When a neutral Se-on-P antisite in Zn<sub>4</sub>P<sub>6</sub>N<sub>12</sub>Se (I-43m) (46-atom supercell) is calculated with PBEsol, the computed widest gap near the Fermi level is 2.316 eV and the computed gap between filled and empty levels is 0.362 eV. We ran LDA on a neutral vacancy on the Se sublattice (site 1 of 3) in HfSn<sub>2</sub>Se<sub>6</sub> (P-3m1) (36-atom supercell) and found that its computed widest gap near the Fermi level is 0.266 eV and its computed gap between filled and empty levels is 0.000 eV. When a Sb-for-Mn substitution in Na<sub>2</sub>PbMnCl<sub>6</sub> (R3) (site fraction 1/4) is calculated with HSE06 (remark: doubtful: the run may have ended in a false, metastable or unconverged electronic or spin state), the computed widest gap near the Fermi level is 2.949 eV and the computed gap between filled and empty levels is 0.000 eV. When a Pt-for-Zn substitution in gahnite (ZnAl<sub>2</sub>O<sub>4</sub>) (site fraction 1/4) is calculated with HSE06, the computed widest gap near the Fermi level is 1.878 eV, the computed gap between filled and empty levels is 1.878 eV and the net spin moment of the cell is 2 μB. When a neutral vacancy on the S sublattice (site 3 of 3) in BaSbGaS<sub>4</sub> (P2<sub>1</sub>/m) (28-atom supercell) is calculated with r2SCAN, the computed widest gap near the Fermi level is 2.062 eV and the computed gap between filled and empty levels is 2.062 eV. When a neutral Rb vacancy (6-fold site) in Rb4IrO4 (C2/m) (36-atom cell) is calculated with r2SCAN0, the computed widest gap near the Fermi level is 1.915 eV, the net spin moment of the cell is 11 μB and the largest spin moment on one atom is 1.478 μB. We ran r2SCANh on HgZnS<sub>2</sub> (R3m) and found that its computed widest gap near the Fermi level is 1.355 eV and its computed gap between filled and empty levels is 1.355 eV. When a Cl-for-Se substitution (site 6 of 6) in YTlP<sub>2</sub>Se<sub>6</sub> (P2<sub>1</sub>) (doped with 8.33% chlorine) is calculated with LAK, the computed widest gap near the Fermi level is 1.592 eV and the computed gap between filled and empty levels is 0.000 eV.